Task: estimate the PBEsol ΔSCF on r2SCAN geometries result for a Ti atom (bonded to 5 N at 2.05 to 2.13 Å; 2.2 Å from the defect's centre; 2.0 Å into the electrode from the electrode's outer plane) at an N vacancy (4.3 Å into the electrode from the electrode's outer plane) in a stack of TiN(001)/a-HfO2/TiN(001) stack with 5.2 extra O atoms per nm² (remark: atoms' shifts narrowly missed their lab check; one small model of the interface; the stack has a lower, rebuilt form; includes a wider rearrangement of the stack).
Answer: Ti 2p core-level shift relative to the same atom in the defect-free structure -0.45 eV, initial-state term of ΔEB(Ti 2p) relative to the same atom in the defect-free model -0.38 eV and Ti 2p ΔBE, final-state part (with defect minus without, same atom) -0.07 eV

Task: estimate the HSE06 ΔSCF on r2SCAN geometries result for F on O's site in anatase TiO2 (I41/amd) (charge +1, atom: Ti with 5 O at 1.87 to 1.94 Å and 1 F at 2.20 Å, 2.2 Å from the defect) (remark: such values missed their lab check, which had only other elements).
Answer: binding-energy shift of the Ti 2p photoemission peak from its position in the defect-free material 0.19 eV

Q: What does PBEsol ΔSCF on r2SCAN geometries give for a Ti atom (bonded to 3 O at 1.78 to 2.32 Å and 2 N at 1.94 to 2.05 Å; 1.7 Å from the defect's centre; 0.8 Å outside the electrode's outer plane) at a Ti vacancy (in the electrode's outer plane) in a stack of monoclinic ZrO2(010) between TiN(001) electrodes with 5.5 more O per nm² (remark: atoms' shifts narrowly missed their lab check; one small model of the interface; includes a wider rearrangement of the stack; atoms move off their sites)?
A: The Ti 2p core-level shift relative to the same atom in the defect-free structure is 0.43 eV, the initial-state term of ΔEB(Ti 2p) relative to the same atom in the defect-free model is 0.08 eV and the Ti 2p ΔBE, final-state part (with defect minus without, same atom) is 0.35 eV.